According to r2SCAN meta-GGA, RuRhPt₆ (space group C2/m, #12) has a partial DOS of Ru 4d states at EF per eV and Ru atom of 1.84, a partial DOS of Rh 4d states at EF per eV and Rh atom of 1.65 and a partial DOS of Pt 5d states at EF per eV and Pt atom of 1.09.
According to r2SCAN meta-GGA, Sc₃RhIn₂Al₃ (space group P6̄2m, #189) has a partial DOS of Sc 3d states at EF per eV and Sc atom of 0.42, a partial DOS of Rh 4d states at EF per eV and Rh atom of 0.16, a partial DOS of In 5s states at EF per eV and In atom of 0.008, a partial DOS of In 5p states at EF per eV and In atom of 0.19 and a partial DOS of Al 3p states at EF per eV and Al atom of 0.18.
According to r2SCAN meta-GGA, CaMgInGa (space group F4̄3m, #216) has a partial DOS of Ca 3d states at EF per eV and Ca atom of 0.18, a partial DOS of In 5s states at EF per eV and In atom of 0.038, a partial DOS of In 5p states at EF per eV and In atom of 0.28, a partial DOS of Ga 4s states at EF per eV and Ga atom of 0.069 and a partial DOS of Ga 4p states at EF per eV and Ga atom of 0.22.
According to r2SCAN meta-GGA, Sc2RhSn (space group P4/mmm) has a partial DOS of Sc 3d states at EF per eV and Sc atom of 0.60, a partial DOS of Rh 4d states at EF per eV and Rh atom of 0.36, a partial DOS of Sn 5s states at EF per eV and Sn atom of 0.033 and a partial DOS of Sn 5p states at EF per eV and Sn atom of 0.21.
At the r2SCAN meta-GGA level, LaAgIn₃ (space group I4mm, #107) shows a partial DOS of La 5d states at EF per eV and La atom of 0.49, a partial DOS of La 4f states at EF per eV and La atom of 0.069, a partial DOS of Ag 4d states at EF per eV and Ag atom of 0.032, a partial DOS of In 5s states at EF per eV and In atom of 0.021 and a partial DOS of In 5p states at EF per eV and In atom of 0.18.
According to r2SCAN meta-GGA, Ti₄Ni₃Rh (space group R3̄m, #166) has a partial DOS of Ti 3d states at EF per eV and Ti atom of 1.26, a partial DOS of Ni 3d states at EF per eV and Ni atom of 0.75 and a partial DOS of Rh 4d states at EF per eV and Rh atom of 0.26.
According to r2SCAN meta-GGA, Hf2Mn (space group Cmcm) has a partial DOS of Hf 5d states at EF per eV and Hf atom of 0.60 and a partial DOS of Mn 3d states at EF per eV and Mn atom of 0.34.
According to r2SCAN meta-GGA, SrPd2Au (space group R-3m) has a partial DOS of Sr 4d states at EF per eV and Sr atom of 0.14, a partial DOS of Pd 4d states at EF per eV and Pd atom of 0.27 and a partial DOS of Au 5d states at EF per eV and Au atom of 0.056.
According to r2SCAN meta-GGA, Sc3Rh2Au (space group P4/mmm) has a partial DOS of Sc 3d states at EF per eV and Sc atom of 0.42, a partial DOS of Rh 4d states at EF per eV and Rh atom of 0.23 and a partial DOS of Au 5d states at EF per eV and Au atom of 0.096.
At the r2SCAN meta-GGA level, Rb2AmTa2O7 (space group I4/mmm) shows a partial DOS of Am 6d states at EF per eV and Am atom of 0.009, a partial DOS of Am 5f states at EF per eV and Am atom of 2.33, a partial DOS of Ta 5d states at EF per eV and Ta atom of 0.044 and a partial DOS of O 2p states at EF per eV and O atom of 0.021.
According to r2SCAN meta-GGA, Mg₂InGa₃ (space group C2/c, #15) has a partial DOS of In 5s states at EF per eV and In atom of 0.12, a partial DOS of In 5p states at EF per eV and In atom of 0.37, a partial DOS of Ga 4s states at EF per eV and Ga atom of 0.12 and a partial DOS of Ga 4p states at EF per eV and Ga atom of 0.38.
According to r2SCAN meta-GGA, Ca₂CuAu₂ (space group Immm, #71) has a partial DOS of Ca 3d states at EF per eV and Ca atom of 0.39, a partial DOS of Cu 3d states at EF per eV and Cu atom of 0.067 and a partial DOS of Au 5d states at EF per eV and Au atom of 0.052.